Formula; Space group; Case; Functional; Remark; Result; measured
MgCu2-type ZrV2; -; Hf dopant on a Zr site, substitution level 1/8; r²SCAN; -; density of states within about 0.4 eV of the Fermi level 1.696 states/eV per atom; -
LaFeSi(1 0 0) slab; P4/nmm, No. 129; 8.1 Å thick film; revPBE; doubtful: it includes the strain energy of another functional's geometry; surface energy 1.23 J/m2; -
ZnSnO3; R32, No. 155; Al dopant on a Zn site, substitution level 1/8; r²SCAN; -; "lattice constant a 5.268 Å; lattice constant c 14.24 Å; mean distance from the doped site to its 6 nearest neighbours 1.977 Å; change in volume per atom -0.211 %"; -
ordered HfTe1.5S1.5; -; Se dopant on a Te site (site 3 of 3) in a sheet, biaxially strained in plane by +1%, doped at 1 in 12; GGA-PBEsol; -; "lattice constant a 3.713 Å; lattice constant b 5.962 Å; height between the outermost atoms 6.390 Å; mean distance from the doped site to its 4 nearest neighbours 2.827 Å; change in area per atom 0.000 %"; -
ordered Sn0.25Ge0.75O2; Immm, No. 71; neutral vacant Ge site (site 2 of 2), calculated in a cell of 36 atoms; GGA-PBEsol; -; "mean outward shift of the defect site's first shell of neighbours 0.098 Å; largest shift of a host atom 0.208 Å"; -
Zn2CdO3(1 0 0) slab; Cmc2_1, No. 36; 5.1 Å thick film; r2SCAN+D4; -; electron affinity 4.80 eV; -
beta-Si3N4(0001) slab; -; 7.3 Å thick film; LDA; doubtful: it includes the strain energy of another functional's geometry; surface energy 3.14 J/m2; Si3N4 (phase not stated): mean surface energy 1.8 J/m² (clean powder surface)
ordered Ge0.75Si0.25O2; P2, No. 3; -; GGA-PBEsol; -; "lattice constant a 4.265 Å; lattice constant b 5.273 Å; lattice constant c 4.718 Å"; -